clean Cu(111), surface Cu atom (bonded to 9 Cu, and to N of the adsorbate; 0.1 Å above the adsorbate-free surface's top heavy atom) beside reacted N2O (split into N2 (on Cu) and O (on Cu)), 1.14 nm⁻² coverage
functional: PBEsol ΔSCF on r2SCAN+rVV10 geometries
remark: other products may be lower
E$_{B}$(Cu 2p3/2) (E$_{F}$ = 0, calibrated to one experimental line): 932.85 eV
Cu 2p3/2 chemical shift referenced to the substrate's own Cu 2p3/2 line: 0.04 eV